DFT results

Compound & Space group & Theory & Nearest neighbours (Sc–Au) [Å] & Nearest neighbours (Zr–Zr) [Å] \\
\hline
ScZr₂Au & Immm, #71 & r2SCAN & 2.93 & 2.94 \\